Hf1 S3 Se5 Sn3 in P3m1 was studied in rev-vdW-DF2, where its hole conductivity effective mass (directional harmonic mean) equals 0.569 mₑ. Fr1 Li3 S2 in P-3m1 was studied in r2SCAN, where its hole conductivity effective mass (directional harmonic mean) equals 2.973 mₑ. Within PBEsol, Br1 Cl1 Fr1 K1 in P2/m (remark: doubtful) is found to have a hole conductivity effective mass (directional harmonic mean) of 1.389 mₑ. Ca1 Mo2 O8 Sr1 in I-4 was studied in PBEsol (remark: doubtful), where its hole conductivity effective mass (directional harmonic mean) equals 2.266 mₑ.